DFT results

A Pb-on-Hf substitution (Pb_Hf) in monoclinic HfO2 (space group P21/c) (charge -1, spin 1/2, about C1 symmetry, nucleus: O with 3 Hf at 2.08 to 2.21 Å and 1 Pb at 2.40 Å, 2.4 Å from the atom with the most spin) was studied in PBEsol on HSE06 geometries (remark: this charge is never the stable one), where its isotropic ¹⁷O hyperfine coupling a equals -34.7 MHz, its axial ¹⁷O hyperfine coupling b (A∥ = a + 2b) equals -7.96 MHz, its quadrupole coupling eQVzz/h of ¹⁷O equals -1.32 MHz and its net spin on the atom (in its Voronoi cell) equals 0.060 electrons.
A Nb-on-Zr substitution paired with a Ge-on-Zr substitution (Nb_Zr–Ge_Zr) in m-ZrO2 (charge -2, spin 1/2, about C1 symmetry, nucleus: O with 1 Nb at 2.02 Å and 2 Zr at 2.11 to 2.16 Å, 2.02 Å from the atom with the most spin) was studied in DD-PBE0 on HSE06 geometries, where its isotropic ¹⁷O hyperfine coupling a equals 3.30 MHz, its axial ¹⁷O hyperfine coupling b (A∥ = a + 2b) equals -3.92 MHz and its net spin on the atom (in its Voronoi cell) equals 0.032 electrons.
A missing Al atom paired with a N-on-O substitution (v_Al–N_O) in theta-Al2O3 (space group C2/m) (charge -2, spin 1, on the Al site with 4 O at a mean 1.77 Å and the O site with 3 Al at a mean 1.83 Å, about Cs symmetry, nucleus: O with 3 Al at 1.76 to 1.85 Å, 2.7 Å from the atom with the most spin, mean of 2 alike) was studied in PBEsol on HSE06 geometries, where its isotropic ¹⁷O hyperfine coupling a equals -4.81 MHz, its axial ¹⁷O hyperfine coupling b (A∥ = a + 2b) equals -2.63 MHz, its quadrupole coupling eQVzz/h of ¹⁷O equals 3.77 MHz and its net spin on the atom (in its Voronoi cell) equals 0.029 electrons.